First-principles data

DFT-PBE predicts that tetragonal titanium vanadium oxide TiVO4 [P-42_1m] ((001) plane strained biaxially by +0.5%) has a density of states within about 0.4 eV of the Fermi level of 0.388 states/eV per atom, a spin polarisation near the Fermi level of 93.41 %, a largest spin moment on one atom of 0.939 μB, an energy relative to the unstrained cell of 0.587 meV/atom and a mean in-plane stress, positive in tension of 1.780 GPa.
PBEsol+SOC gives rhombohedral hafnium carbide Hf8C5 [R-3m] a density of states within about 0.4 eV of the Fermi level of 0.408 states/eV per atom.